DFT results

HfZrP2Cl2 (Pm) by PET-OMat-S+D3(BJ) (machine-learned potential) → atomic volume 22.6 Å³/atom
BaSrTi2O6 (Fm-3m) by PBE+U → atomic volume 12.7 Å³/atom